Simulation summary

- SnCSi6 (Pmm2): DFT (LDA) electronic density of states near the Fermi level (within about 0.4 eV) 0.123 states/eV per atom, Hill shear modulus 56.75 GPa, polycrystalline Young's modulus (Hill) 142.2 GPa, highest phonon frequency at q = 0 for the cell used in the calculation 662.0 cm^-1, E_mix (ref. SnSi3 and CSi3, both Pmmn) 128.2 meV/atom, VRH Poisson's ratio 0.253